{"compound": "rock-salt vanadium monoxide", "system": "lattice parameters set to VN values", "method": "hybrid DFT (HSE06)", "net magnetic moment μ [μ_B/atom]": 1.43}
{"compound": "CaCdCo5Zn5", "space_group": "P3m1", "method": "DFT (r2SCAN)", "net magnetic moment μ [μ_B/atom]": 0.63}
{"compound": "Co2PdNi2", "space_group": "R-3m, no. 166", "system": "pressure: 20 GPa", "method": "DFT (r2SCAN)", "net magnetic moment μ [μ_B/atom]": 1.07}
{"compound": "MnCd2S3", "space_group": "I-4m2", "method": "r2SCAN+rVV10", "net magnetic moment μ [μ_B/atom]": 0.00}
{"compound": "V2CO2", "system": "sheet", "method": "BLYP", "net magnetic moment μ [μ_B/atom]": 0.33}
{"compound": "Sc2CoZrO6", "space_group": "Fm-3m, no. 225", "method": "DFT-PBE", "net magnetic moment μ [μ_B/atom]": 0.05}
{"compound": "CoPtF4", "space_group": "Cmmm, no. 65", "method": "PBEsol+U", "remark": "doubtful: the run may have ended in a false, metastable or unconverged electronic or spin state", "net magnetic moment μ [μ_B/atom]": 0.17}
{"compound": "Sr3Fe2Ni4P6", "space_group": "Immm", "method": "DFT-PBE", "net magnetic moment μ [μ_B/atom]": 0.18}
{"compound": "Sr5Cr2SbO10", "space_group": "I4/mmm, no. 139", "method": "DFT (r2SCAN)", "net magnetic moment μ [μ_B/atom]": 0.00}
{"compound": "TiNbCo4", "space_group": "Pmma, no. 51", "system": "+0.8% (010) biaxial strain", "method": "DFT-PBEsol", "remark": "doubtful", "net magnetic moment μ [μ_B/atom]": 0.25}
{"compound": "manganese(II) sulfide", "space_group": "Fm-3m, no. 225", "system": "pressure: 2 GPa", "method": "DFT-PBEsol", "net magnetic moment μ [μ_B/atom]": 1.98}
{"compound": "CrMoC2", "space_group": "R-3m, no. 166", "method": "r2SCAN+rVV10", "net magnetic moment μ [μ_B/atom]": 0.46}